Calculations on IrPt2Al4 (C2/m) with HSE06 yield a density of states within about 0.4 eV of the Fermi level of 0.111 states/eV per atom.

With SOGGA11, we obtain for ordered Zr₀.₇₅Ti₀.₂₅TaGe (Amm2) a volume of 18.9 Å³ per atom.